DFT results

Within r²SCAN, magnesium hafnium nitride (Mg₄HfN₄) (#55) is found to have a net magnetization of 0.00 μ_B/atom. Within r²SCAN, platinum gold zirconium oxide (Pt₂Au₂ZrO₅) (#31) is found to have a net magnetization of 0.00 μ_B/atom. Ir₃Cu₅ intermetallic (#65) was studied in r²SCAN, where its net magnetization equals 0.29 μ_B/atom. Within r²SCAN, magnesium platinum molybdenum oxide (MgPtMoO₆) (#33) is found to have a net magnetization of 0.00 μ_B/atom. lanthanum hafnium arsenide (LaHf₃As₄) (#55) was studied in r2SCAN+rVV10, where its net magnetization equals 0.00 μ_B/atom. Within r2SCAN+U, lutetium copper oxide (LuCuO₃) (#18) is found to have a net magnetization of 0.00 μ_B/atom. zirconium niobium germanide (ZrNbGe) (#139) was studied in r²SCAN, where its net magnetization equals 0.00 μ_B/atom. SrB₆O₁₀ (#4) was studied in HSE, where its net magnetization equals 0.00 μ_B/atom. Sn3NbTe5 (Cm) was studied in r2SCAN+rVV10, where its net magnetization equals 0.00 μ_B/atom. Within HSEsol, Cs4Ag2VPS8 (P1) is found to have a net magnetization of 0.00 μ_B/atom. Within r²SCAN, CuThAsSe (#14) is found to have a net magnetization of 0.00 μ_B/atom. Within r²SCAN, silver magnesium fluoride (AgMg₂F₆) (#136) is found to have a net magnetization of 0.00 μ_B/atom. Within r²SCAN, MnFeGa2 (P-1) is found to have a net magnetization of 1.28 μ_B/atom. Within r2SCAN+rVV10, zinc tin antimonide (ZnSnSb₂) (#115) is found to have a net magnetization of 0.00 μ_B/atom. Within HSE, FeLi₂P₄O₁₂ (#5) is found to have a net magnetization of 0.00 μ_B/atom. Within r²SCAN, CaRu2O6 (P-31m) is found to have a net magnetization of 0.00 μ_B/atom.